Calculated properties

BEEF-vdW run on Zr3Ti3MnCo2Pd3 (Cmm2, no. 35) finished: DOS near EF (about ±0.4 eV) = 0.984 states/eV per atom, alloy formation enthalpy from the P4mm parent compounds ZrTiCoPd and ZrTiMnPd = 7.655 meV/atom
MACE-MPA-0 (machine-learned potential) run on Nb3N2 (R-3c, no. 167) finished: modulus of rigidity (Hill average) = 131.5 GPa, Young's modulus (Voigt–Reuss–Hill average) = 341.0 GPa, C11 = 454.9 GPa, C12 = 159.0 GPa, C13 = 221.3 GPa, C33 = 402.3 GPa